Computed values

Compound & Symmetry & Case & Theory & Remark & net spin magnetisation per cell [μB] & Maximum local spin moment [μB] \\
\hline
In8P3As2Sb3 & Cm & neutral Sb-site vacancy (V_Sb) (site 3 of 3), cell size N_atoms = 48 & DFT-r2SCAN & doubtful & 0.128 & 0.036 \\